Formula & Symmetry & Method & Result \\
\hline
Zn$_4$Ca$_3$Si$_4$ & Immm & r2SCAN & number of electrons in occupied 3d states per Zn atom 9.9; DOS-weighted average of E − E$_F$ over occupied Zn 3d states -7.89 eV; number of electrons in occupied 3p states per Si atom 4.0; DOS-weighted average of E − E$_F$ over occupied Si 3p states -2.93 eV \\
PdCa$_4$N$_2$ & Cmcm & r2SCAN & number of electrons in occupied 4d states per Pd atom 9.8; centroid of the occupied Pd 4d PDOS (E$_{VBM}$ = 0) -2.23 eV; number of electrons in occupied 2p states per N atom 4.8; centroid of the occupied N 2p PDOS (E$_{VBM}$ = 0) -1.02 eV \\
BaInF5 & P212121 & r2SCAN & number of electrons in occupied 5p states per Ba atom 5.9; centroid of the occupied Ba 5p PDOS (E$_{VBM}$ = 0) -8.29 eV; number of electrons in occupied 5s states per In atom 0.4; centroid of the occupied In 5s PDOS (E$_{VBM}$ = 0) -4.11 eV; number of electrons in occupied 5p states per In atom 0.5; centroid of the occupied In 5p PDOS (E$_{VBM}$ = 0) -2.53 eV \\
C6H5NO5S & P-1 & r²SCAN+rVV10 & number of electrons in occupied 2p states per C atom 2.6; centroid of the occupied C 2p PDOS (E$_{VBM}$ = 0) -5.00 eV; number of electrons in occupied 1s states per H atom 0.6; centroid of the occupied H 1s PDOS (E$_{VBM}$ = 0) -6.30 eV; number of electrons in occupied 2p states per O atom 4.8; centroid of the occupied O 2p PDOS (E$_{VBM}$ = 0) -2.78 eV \\
GaMo$_2$Ti$_3$ & Cmmm & r2SCAN & number of electrons in occupied 3d states per Ti atom 2.8; DOS-weighted average of E − E$_F$ over occupied Ti 3d states -1.56 eV; number of electrons in occupied 4d states per Mo atom 5.5; DOS-weighted average of E − E$_F$ over occupied Mo 4d states -1.78 eV; number of electrons in occupied 4s states per Ga atom 1.2; DOS-weighted average of E − E$_F$ over occupied Ga 4s states -6.81 eV \\
NpAg$_2$Sr$_2$S$_5$ & C2/m & r2SCAN & number of electrons in occupied 4d states per Ag atom 9.8; centroid of the occupied Ag 4d PDOS (E$_{VBM}$ = 0) -3.42 eV; number of electrons in occupied 6d states per Np atom 2.3; number of electrons in occupied 5f states per Np atom 4.0; centroid of the occupied Np 5f PDOS (E$_{VBM}$ = 0) -0.95 eV; number of electrons in occupied 3p states per S atom 4.9 \\
LiSrSnN & I4mm & r2SCAN & number of electrons in occupied 5s states per Sn atom 1.5; DOS-weighted average of E − E$_F$ over occupied Sn 5s states -7.03 eV; number of electrons in occupied 5p states per Sn atom 2.7; DOS-weighted average of E − E$_F$ over occupied Sn 5p states -2.49 eV; number of electrons in occupied 2p states per N atom 4.6; DOS-weighted average of E − E$_F$ over occupied N 2p states -2.55 eV \\
Ir$_2$VTa$_5$ & P$\bar{4}$m2 & r2SCAN & number of electrons in occupied 5d states per Ta atom 4.0; DOS-weighted average of E − E$_F$ over occupied Ta 5d states -2.66 eV; number of electrons in occupied 3d states per V atom 3.9; DOS-weighted average of E − E$_F$ over occupied V 3d states -1.79 eV; number of electrons in occupied 5d states per Ir atom 7.8; DOS-weighted average of E − E$_F$ over occupied Ir 5d states -3.79 eV \\